Compound & Space group & Method & Result \\
\hline
K$_{2}$GeCl$_{6}$ & #164 & HSE06 & computed smallest valence-to-conduction band separation at the same k-point 3.23 eV \\
ThCr2Si2-type Ir$_{2}$YSi$_{2}$ & - & linear response in PBEsol & electron-phonon interaction constant λ 0.32 \\